First-principles data

| formula | symmetry | case | theory | result |
|---|---|---|---|---|
| Ba2Ag2CoO2Se2 | I4/mmm | (001) surface, ending in half a plane of Ag over Se | r2SCAN | surface relaxation Δz of the outer Ag atoms (relative to the slab center, outward positive) -0.57 Å |
| SrMgP3O2N5 | P2_1/c | (10-2) slab, top layer PN, then O | r2SCAN | surface relaxation Δz of the outer N atoms (relative to the slab center, outward positive) -0.03 Å; surface relaxation Δz of the outer P atoms (relative to the slab center, outward positive) -0.29 Å |
| CuGe2As3 | Imm2 | (010) slab, top layer GeAs, then CuAs | r2SCAN | surface relaxation Δz of the outer As atoms (relative to the slab center, outward positive) 0.40 Å; surface relaxation Δz of the outer Ge atoms (relative to the slab center, outward positive) -0.51 Å |
| Cu2As | P4/nmm | (100) surface, ending in Cu2As over Cu2As | r2SCAN | surface relaxation Δz of the outer As atoms (relative to the slab center, outward positive) 0.17 Å |
| BaVO2(SeO3)F | Pbca | (100) surface, ending in O (out of BaO) over Se, O, 2 O, Ba (out of BaO), F, V, O, O, V, F and BaO | r2SCAN | surface relaxation Δz of the outer O atoms (relative to the slab center, outward positive) -0.21 Å |
| antifluorite rubidium sulfide | Fm-3m | (111) slab, top layer Rb, then S | r²SCAN+rVV10 | surface relaxation Δz of the outer Rb atoms (relative to the slab center, outward positive) 0.02 Å |
| Mn3C2 | R-3c | (01-12) surface, ending in Mn over C | r2SCAN | surface relaxation Δz of the outer Mn atoms (relative to the slab center, outward positive) -0.06 Å |
| Ga2TiO5 | Cmcm | (100) surface, ending in Ga2TiO5 over Ga2TiO5 | r2SCAN | surface relaxation Δz of the outer Ga atoms (relative to the slab center, outward positive) -0.07 Å; surface relaxation Δz of the outer Ti atoms (relative to the slab center, outward positive) -0.09 Å |